We ran PBEsol on the hexagonal Sc2B3C(20-21) surface (space group P6/mmm, No. 191) and found that its specific surface energy is 2.59 J m⁻².

We ran r2SCAN on the (110) surface of YHf2Au7 (space group P4/nmm) and found that its specific surface energy is 1.11 J m⁻².

We ran r2SCAN on the (101) surface of orthorhombic divanadium phosphide (V2P) (space group Pnma, No. 62) and found that its specific surface energy is 2.17 J m⁻².

We ran r2SCAN on the (100) surface of Fe2GeAs (space group P21/c) and found that its specific surface energy is 1.05 J m⁻².

When the trigonal Ba2SrMgSi2O8(11-20) surface (space group P-3m1, No. 164) is calculated with r2SCAN, the specific surface energy is 0.80 J m⁻².

We ran r2SCAN+rVV10 on the (110) surface of CdSb2 (space group I4122) and found that its specific surface energy is 0.47 J m⁻².

When the tetragonal FeIr4(120) surface (space group I4/m, No. 87) is calculated with r2SCAN, the specific surface energy is 2.93 J m⁻².

When the (21-30) surface of Ti2W (space group P-3m1) is calculated with r2SCAN, the specific surface energy is 2.36 J m⁻².

We ran r2SCAN on the (10-1) surface of monoclinic beryllium sulfide (BeS) (space group Cc, No. 9) and found that its specific surface energy is 0.75 J m⁻².

We ran r2SCAN on the (10-11) surface of rhombohedral silver tantalate (AgTaO3) (space group R-3c, No. 167) (remark: may be polar) and found that its specific surface energy is 1.36 J m⁻².

We ran r2SCAN on the tetragonal Sc2ZrTaOs4(201) surface (space group P4/mmm, No. 123) and found that its specific surface energy is 2.94 J m⁻².

When the (3-1-24) surface of Li6Bi7Te14 (space group R-3) is calculated with r2SCAN+rVV10, the specific surface energy is 0.38 J m⁻².

When the monoclinic Mg8Rh4BeB23(014) surface (space group Pm, No. 6) is calculated with r2SCAN, the specific surface energy is 1.87 J m⁻².

We ran r2SCAN+rVV10 on the (100) surface of Rb4Ag2H3I4F5 (space group P1) and found that its specific surface energy is 0.29 J m⁻².

When the rhombohedral CsSiCl2F3(10-17) surface (space group R3, No. 146) is calculated with r2SCAN+rVV10, the specific surface energy is 0.15 J m⁻².

When the tetragonal Cu2Au2O3(101) surface (space group I41/amd, No. 141) is calculated with r2SCAN (remark: may be polar), the specific surface energy is 0.88 J m⁻².